DFT results

Q: What does r2SCAN meta-GGA give for Ni4CuZn5 (space group P4/mmm)?
A: The real relative permittivity (n² − k²) at 633 nm is -9.5 and the imaginary dielectric function ε2(633 nm) is 13.

Q: What does r2SCAN meta-GGA give for CoV5 (space group #65)?
A: The real relative permittivity (n² − k²) at 633 nm is -3.8 and the imaginary dielectric function ε2(633 nm) is 29.

Task: estimate the r2SCAN meta-GGA result for Ag2La2Sr (space group #63).
Answer: real relative permittivity (n² − k²) at 633 nm -7.8 and imaginary dielectric function ε2(633 nm) 11

Q: What does r2SCAN meta-GGA give for In5YLa4 (space group #123)?
A: The real relative permittivity (n² − k²) at 633 nm is -4.7 and the imaginary dielectric function ε2(633 nm) is 22.

Task: estimate the r2SCAN meta-GGA result for Sn2Al3IrLa3 (space group #189).
Answer: real relative permittivity (n² − k²) at 633 nm 9.7 and imaginary dielectric function ε2(633 nm) 21

Task: estimate the r2SCAN meta-GGA result for Zn2Zr2Y (space group #63).
Answer: real relative permittivity (n² − k²) at 633 nm 2.7 and imaginary dielectric function ε2(633 nm) 23

Q: What does r2SCAN meta-GGA give for Co2FeV (space group #123)?
A: The real relative permittivity (n² − k²) at 633 nm is -0.56 and the imaginary dielectric function ε2(633 nm) is 45.

Q: What does r2SCAN meta-GGA give for Au2BaGe2 (space group #139)?
A: The real relative permittivity (n² − k²) at 633 nm is -6.6 and the imaginary dielectric function ε2(633 nm) is 8.9.

Task: estimate the r2SCAN meta-GGA result for Au2CaSb (space group #225).
Answer: real relative permittivity (n² − k²) at 633 nm -13 and imaginary dielectric function ε2(633 nm) 13

Task: estimate the r2SCAN meta-GGA result for AlV4MgC2 (space group #187).
Answer: real relative permittivity (n² − k²) at 633 nm 4.2 and imaginary dielectric function ε2(633 nm) 18

Q: What does r2SCAN meta-GGA give for VTaP (space group #62)?
A: The real relative permittivity (n² − k²) at 633 nm is -0.33 and the imaginary dielectric function ε2(633 nm) is 25.

Task: estimate the r2SCAN meta-GGA result for GaPt2Mg3Ca2 (space group #8).
Answer: real relative permittivity (n² − k²) at 633 nm -9.6 and imaginary dielectric function ε2(633 nm) 11